1. AlGa2LuO6 in R3, R3 atomic arrangement with 23% mixed pairs: DFT (PBE) formation energy -2.5 eV per atom